Simulation summary

r²SCAN+rVV10 run on YGaC [Cmcm] finished: net magnetic moment μ = 0.0 μ_B/atom
r²SCAN+D4 run on NBrO₃ [Cm] finished: net magnetic moment μ = 0.0 μ_B/atom
a learned potential, quasi-harmonic to first order, on a structure that the potential relaxed and DFT didn't run on Ba2Au17 [R-3m] finished: thermal expansion coefficient along the c axis at room temperature from a machine-learned potential = 14.8 ppm/K
hybrid DFT (HSE06) run on Ta₂O₃F₄ [P4/m] finished: calculated band-gap energy = 4.9 eV
DFT (r2SCAN) run on Li3Pd2H5 [Immm] finished: mass density = 4.39 g/cm^3, energy relative to competing phases = 21 meV atom⁻¹, E_coh per atom = 2.85 eV atom⁻¹, DOS at the Fermi level = 0.11 per eV per atom
optB86b-vdW run on Li3BiH [Immm] finished: volume = 17 A^3/atom
DFT (r2SCAN) run on Th2AsS [R-3m] finished: calculated band-gap energy = 0.0 eV
DFT (r2SCAN) run on Y(CO3)F [P-62c] finished: net magnetic moment μ = 0.0 μ_B/atom
DFT (r2SCAN) run on HgSi2O4 [Imma] finished: conduction-band density of states effective mass = 2.03 mₑ, electron effective mass in the lightest direction = 0.47 mₑ, largest principal value of the conduction-band effective mass tensor = 1.32 mₑ, energy separation to the next conduction band at the CBM = 1.23 eV, hole DOS mass = 3.35 mₑ, mh* along the lightest direction = 0.84 mₑ
r²SCAN+rVV10 run on In3TaF6 [P-31m] finished: net magnetic moment μ = 0.0 μ_B/atom
r²SCAN, for the best-conducting or the mean polarisation run on skutterudite NiP₃, wavelength: 633, thickness: 10 (remark: above a zero of ε1 at 1.03 eV that is too damped to count) finished: lowest plasmon energy for the electric field along the most conductive direction or averaged over directions = 21.97 eV
r²SCAN+D4 run on AlI₂Br [C2/m] finished: net magnetic moment μ = 0.0 μ_B/atom
a calculation of effective masses (r²SCAN on HSE06's structure, without spin-orbit coupling) run on ordered Ba₀.₅Ca₀.₅SnO₃ [Pmc2₁] finished: direction-averaged hole mass = 2.66 mₑ, conduction-band density of states effective mass = 0.37 mₑ, electron effective mass in the lightest direction = 0.34 mₑ, largest principal value of the conduction-band effective mass tensor = 0.41 mₑ, energy separation to the next conduction band at the CBM = 2.96 eV, hole DOS mass = 4.61 mₑ
r²SCAN, of the electrons alone, at long wavelengths run on NaMg2Se2Cl [Cmc21] finished: refractive index n = 1.851, refractive index anisotropy (Δn) = 0.101
r²SCAN+rVV10 run on Nb₂SeSI₂ [Imm2] finished: calculated EP at the smallest direct gap = 0.06 eV, calculated energy of the absorption threshold above the fundamental gap = 0.13 eV
DFT (r2SCAN) run on Be₂VO₃F₃ [C2] finished: formation energy per atom = -3.0 eV atom⁻¹
DFT (r2SCAN) run on LiInSb [F-43m] finished: solar absorption efficiency of a flat surface = 32 %, Q_LSP (−ε′/ε″) at 300 nm = 1.44, reflectance R at λ = 300 nm = 66 %, light transmittance τv of a layer of thickness 10 nm under daylight illumination = 17 %
r²SCAN+rVV10 run on NaYZnSe3 [R3m] finished: hole effective mass in the heaviest direction = 4.55 mₑ, energy separation between the highest and second-highest valence bands at the VBM k-point = 0.00 eV, minimum energy separation to the next conduction band for states near the CBM = 1.50 eV, smallest energy separation to the next band among states near the valence band maximum = 0.00 eV
DFT (r2SCAN) run on YbRh2B2C [I4/mmm] finished: formation energy per atom = -0.6 eV atom⁻¹
a calculation of effective masses (r²SCAN on HSE06's structure, without spin-orbit coupling) run on Cs₂RhTlH₆ [Fm-3m] finished: mh* along the lightest direction = 6.33 mₑ, hole effective mass in the heaviest direction = 6.33 mₑ, energy separation between the highest and second-highest valence bands at the VBM k-point = 0.12 eV, minimum energy separation to the next conduction band for states near the CBM = 0.00 eV, smallest energy separation to the next band among states near the valence band maximum = 0.00 eV, energy separation between the CBM and the opposite-spin conduction band edge = 0.00 eV
r²SCAN+rVV10 run on rhombohedral perovskite CsGeBr₃ finished: calculated EP at the smallest direct gap = 3.23 eV, calculated energy of the absorption threshold above the fundamental gap = 0.13 eV
r²SCAN+rVV10 run on LiY2Ir2I2 [R-3m] finished: mass density = 7.33 g/cm^3, E_coh per atom = 5.14 eV atom⁻¹, DOS at the Fermi level = 0.435 per eV per atom
DFT (r2SCAN) run on Th₂Pb [Pnma] finished: formation energy per atom = -0.3 eV atom⁻¹
DFT (r2SCAN) run on Li₂CaGeO₄ [Pmn2₁] finished: static dielectric constant = 9